Calculated properties

r2SCAN gives the aluminum indium tungsten oxide AlInWO6 [P312, No. 149] (+2% biaxial strain in the (10-10) plane, other dimensions held) a mean distance to the nearest neighbour of 1.968 Å, a shortest distance from O to its first shell of neighbours of 1.939 Å and a longest distance from O to its first shell of neighbours of 2.177 Å.
r2SCAN predicts that ordered In0.25Al0.75As0.25Sb0.75 [R3m, No. 160] (on the lattice of GaAl3AsSb3) has a mean distance to the nearest neighbour of 2.573 Å and a mean distance from the In site to its 4 nearest neighbours of 2.722 Å.
r²SCAN+rVV10 gives the titanium selenide Ti3Se2 [I4/mmm, No. 139] (on the lattice of Hf3Se2) a mean distance to the nearest neighbour of 2.627 Å and a mean distance from the Ti site to its first shell of neighbours of 2.857 Å.
r2SCAN predicts that Tl2HSeBr [P21/m] (+2.4% biaxial strain in the (001) plane, other dimensions held) has a mean distance to the nearest neighbour of 2.477 Å, a shortest distance from Br to its first shell of neighbours of 3.142 Å and a longest distance from Br to its first shell of neighbours of 3.191 Å.